According to HISS, Sb on N's site in wurtzite GaN (space group P63mc) (net spin 1 μB at charge +1 and 0 μB at charge 0) (remark: such barriers missed their lab check, and real ones can be far lower) has an electron capture barrier Eb (classical, CCD, initial charge state q = +1) of 1.89 eV, a Marcus activation energy for electron capture by the defect in charge state +1 of 2.32 eV and a Marcus-theory energy barrier to hole capture, initial charge 0 of 0.19 eV. According to DD-r2SCAN, a magnesium–vacancy defect pair (MgSi–VN) in β-silicon nitride (space group P63/m, no. 176) (on the N site with 3 Si neighbours at a mean 1.73 Å, net spin 0 μB at charge +1 and 1 μB at charge 0) (remark: one charge is never the lowest (negative U); from an extrapolated curve; such barriers missed their lab check, and real ones can be far lower) has an electron capture barrier Eb (classical, CCD, initial charge state q = +1) of 0.87 eV and a classical hole capture barrier at charge 0 from the configuration coordinate diagram of 0.03 eV. At the r²SCAN level, a hafnium–vacancy defect pair (HfSi–VO) in low quartz (silica) (net spin 0 μB at charge 0 and 1 μB at charge -1) (remark: the same atoms are lower as another defect; such barriers missed their lab check, and real ones can be far lower) shows an electron capture barrier Eb (classical, CCD, initial charge state q = 0) of 0.07 eV and a Marcus activation energy for electron capture by the defect in charge state 0 of 0.07 eV. According to HISS, a nitrogen-vacancy complex (NGe–VGe) in germanium (net spin 1 μB at charge 0 and 0 μB at charge -1) (remark: the spin is unsure; a lower electronic state was found; from an extrapolated curve; such barriers missed their lab check, and real ones can be far lower) has a classical hole capture barrier at charge -1 from the configuration coordinate diagram of 0.06 eV. According to r²SCAN, an iron atom occupying an indium lattice site (FeIn) in bixbyite indium oxide (on the In site with 6 O neighbours at a mean 2.18 Å, net spin 3 μB at charge +2 and 4 μB at charge +1, in a metastable form at charge +1) (remark: a lower electronic state was found; from an extrapolated curve; such barriers missed their lab check, and real ones can be far lower) has an electron capture barrier Eb (classical, CCD, initial charge state q = +2) of 0.03 eV and a Marcus activation energy for electron capture by the defect in charge state +2 of 0.04 eV. According to HISS, the iron interstitial (Fe_i) in silicon (net spin 3 μB at charge +1 and 2 μB at charge 0) (remark: this level is far from its measurements; such barriers missed their lab check, and real ones can be far lower) has an electron capture barrier Eb (classical, CCD, initial charge state q = +1) of 0.05 eV, a Marcus activation energy for electron capture by the defect in charge state +1 of 0.05 eV and a Marcus-theory energy barrier to hole capture, initial charge 0 of 2.24 eV. According to r²SCAN, the molybdenum interstitial (Mo_i) in 4H-silicon carbide (net spin 2 μB at charge +2 and 1 μB at charge +1) (remark: the spin is unsure; from an extrapolated curve; such barriers missed their lab check, and real ones can be far lower) has a classical hole capture barrier at charge +1 from the configuration coordinate diagram of 0.06 eV. According to HISS, a tungsten atom occupying a zirconium lattice site (WZr) in baddeleyite (zirconia) (net spin 1 μB at charge +1 and 2 μB at charge 0) (remark: the host also self-traps holes; from an extrapolated curve; such barriers missed their lab check, and real ones can be far lower) has a classical hole capture barrier at charge 0 from the configuration coordinate diagram of 2.49 eV. According to DD-r2SCAN, a lithium atom occupying a gallium lattice site (LiGa) in monoclinic gallium oxide (on the Ga site with 4 O neighbours at a mean 1.84 Å, net spin 1 μB at charge -1 and 0 μB at charge -2, in a metastable form at charge -2) (remark: the host also self-traps holes; from an extrapolated curve; such barriers missed their lab check, and real ones can be far lower) has a classical hole capture barrier at charge -2 from the configuration coordinate diagram of 0.43 eV. According to r²SCAN, the rhodium interstitial (Rh_i) in baddeleyite-type hafnium oxide (net spin 1 μB at charge +2 and 0 μB at charge +1) (remark: the host also self-traps holes; such barriers missed their lab check, and real ones can be far lower) has a classical hole capture barrier at charge +1 from the configuration coordinate diagram of 0.16 eV and a Marcus-theory energy barrier to hole capture, initial charge +1 of 0.11 eV. At the DD-r2SCAN level, a selenium atom occupying an oxygen lattice site (SeO) in IGZO (space group P2/m, no. 10) (with its cations ordered, on the O site with 1 Ga + 3 In neighbours at a mean 2.15 Å, net spin 0 μB at charge +4 and 1 μB at charge +3) (remark: it has rearranged away from the named sites; one charge is never the lowest (negative U); an unsure charge correction; such barriers missed their lab check, and real ones can be far lower) shows a classical hole capture barrier at charge +3 from the configuration coordinate diagram of 0.00 eV.